DFT results

At the r2SCAN+rVV10 with HSE06 band edges level, a La-on-Hg substitution (La_Hg) in AlCuHg2Se4 [I-4] (site 2c at 0 0.5 0.25) shows an ε(+/0) − Ev of 0.87 eV and an Ec − ε(+/0) of 0.00 eV.
At the r2SCAN with HSE06 band edges level, Se on Zn's site in Zn8Se7S [F-43m] (site 16e at 0.62 0.62 0.62, in the growth that favours it most) (remark: further charges may be stable) shows a formation energy with the Fermi level at midgap of 1.67 eV.
At the HSE06 hybrid DFT level, the (100) surface of CaPtO3 [Cmcm] (ending in CaPtO3 over CaPtO3, from the bulk band edges) shows a valence band maximum below the vacuum level of 5.10 eV.
According to HSE06 hybrid DFT, a (101) slab of AsBaFZn [P4/nmm] (As-terminated, with ZnF beneath, from the bulk band edges) has an EA of 3.41 eV.
According to HSE06 hybrid DFT, a F-on-O substitution (F_O) in CdMg6O8Zn [P4/mmm] (site 2e at 0 0.5 0.5) (remark: further charges may be stable) has an ε(+/0) − Ev of 2.94 eV and an Ec − ε(+/0) of 0.02 eV.
According to r2SCAN+rVV10, a neutral O-site vacancy (V_O) in C14H20N2NaO2P [Cc] (site 4a at 0.49 0.06 0.48, O-rich) has an E_f (unrelaxed) of 5.15 eV and a change in total magnetization of 0.0 μ_B.
According to r2SCAN with HSE06 band edges, a Te self-interstitial (Te_i) in Ba4Nb2O12Te [R3m] (in the growth that favours it most) (remark: further charges may be stable) has an E_f(q = 0, EF = E_VBM) of 7.97 eV.
At the HSE06 hybrid DFT level, a N-site vacancy (V_N) in C8H20Cl4N2Pb [P21/c] (remark: By its imaginary polar vibration the perfect crystal would distort at 0 K, and these numbers are for the undistorted form) shows an ε(+/−) − Ev of 1.10 eV and an Ec − ε(+/−) of 2.80 eV.
According to HSE06 hybrid DFT, a N-site vacancy (V_N) in Br2FLa2N [Ibam] (remark: further charges may be stable) has an ε(3+/2+) − Ev of 1.47 eV, an Ec − ε(3+/2+) of 2.29 eV, an ε(2+/+) − Ev of 2.45 eV and an Ec − ε(2+/+) of 1.31 eV.
According to HSE06 hybrid DFT, the (01-2) surface of Na2Ni(SeO4)2·2H2O [P-1] (ending in H over H, 2 O and Na, from the bulk band edges) has a valence band maximum below the vacuum level of 8.01 eV.
At the r2SCAN+rVV10 level, the (110) surface of Cs2AgSbCl6 double perovskite [Fm-3m] (ending in half a plane of Cl over Cs2AgSbCl2, from the bulk band edges) shows a valence band maximum below the vacuum level of 5.72 eV.
At the r2SCAN with HSE06 band edges level, an As-on-Dy substitution (As_Dy) in cubic dysprosium oxide (site 8a at 0 0 0) (remark: 4f levels left out) shows an ε(2+/0) − Ev of 2.43 eV, an Ec − ε(2+/0) of 3.05 eV, an ε(0/2−) − Ev of 4.33 eV and an Ec − ε(0/2−) of 1.15 eV.
At the HSE06 hybrid DFT level, antisite P on the O sublattice (P_O) in BO3PSr3 [P63/mmc] shows an ε(3+/+) − Ev of 0.47 eV, an Ec − ε(3+/+) of 2.43 eV, an ε(+/−) − Ev of 1.70 eV and an Ec − ε(+/−) of 1.21 eV.
At the r2SCAN meta-GGA level, the (001) surface of K2S2O8 [P-1] (ending in O over O and K, from the bulk band edges) shows a valence band maximum below the vacuum level of 7.21 eV.
According to r2SCAN meta-GGA, a (110) slab of Ag2GeHgS3Se [Cm] (terminated by a half-occupied layer of Hg, with S beneath, from the bulk band edges) has a valence band maximum below the vacuum level of 5.50 eV.
At the HSE06 hybrid DFT level, the (11-2) surface of Ca5Si2N6 [C2/m] (ending in Ca over Ca2N2, from the bulk band edges) shows an EA of -0.50 eV.